DFT results

Calculations on a surface Ti atom (bonded to 5 N, and to Cl of the adsorbate; 0.1 Å below the adsorbate-free surface's top heavy atom; one of 5 alike) beside intact adsorbed Si2Cl6 on clean TiN(100) (adsorbate coverage of 0.86 per nm²) with r2SCAN ΔSCF on r2SCAN+rVV10 geometries (remark: its lab check passed, but had no case like this; partly dissociated, with a bond stretched by over 18%) yield a Ti 2p3/2 binding energy shift relative to the substrate peak of 0.23 eV, a ΔBE_initial(Ti 2p3/2) vs. substrate peak of 0.31 eV and a final-state contribution to the Ti 2p3/2 core-level shift relative to the substrate peak of -0.08 eV.

With PBEsol ΔSCF on r2SCAN+rVV10 geometries, we obtain for a surface Ti atom (bonded to 9 Si, and to N of the adsorbate; 2.1 Å below the adsorbate-free surface's top heavy atom) beside reacted NF3 (split into N (on Si and Ti), F (on Si) and 2 × F (on Ti)) on bare C54-TiSi2(001) (coverage 0.64 per nm²) (remark: its lab check passed, but had no case like this; the thin slab distorts; the surface is metastable, as it has a lower form; other products may be lower) a Ti 2p3/2 binding energy shift relative to the substrate peak of 0.29 eV.

With r2SCAN ΔSCF on r2SCAN+rVV10 geometries, we obtain for a surface Ti atom (bonded to 5 O, and to Cl of the adsorbate; 1.4 Å below the adsorbate-free surface's top heavy atom; one of 3 alike) beside the adsorbed product of the step HfCl4 → HfCl3* + Cl* on bare rutile-phase TiO$_{2}$ (110) substrate (adsorbate coverage of 0.87 per nm²) (remark: its lab check passed, but had no case like this; the product may have lower forms; less sure, as electrons probably drifted into a level that the hole pulls down; less sure for a transition metal in a compound) a Ti 2p3/2 binding energy shift relative to the substrate peak of 0.14 eV and a final-state contribution to the Ti 2p3/2 core-level shift relative to the substrate peak of -0.03 eV.